## FeLa2Te4 (Immm)
r2SCAN+rVV10 results
ΔHf: -1.4 eV/atom